First-principles data

Q: What does HSE06 on r²SCAN geometries give for C on Si's site at the 90° Shockley partial in Si [No. 227] (Burgers vector 1/6⟨112⟩, line along ⟨110⟩, glide plane (111), core structure: glide set, with the single-period reconstruction, one defect per 15.4 Å of line) (remark: not checked against measurements)?
A: The stable q (core site, E_F − E_V = E_g/2) is 0.00 e and the lowest-formation-energy charge state in the bulk crystal, E_F at midgap is 0.00 e.